DFT results

## Cu$_2$NiZn [P4/mmm], -3% uniaxial strain parallel to [001]
GGA-PBE results
mean transverse normal strain: 1.204 %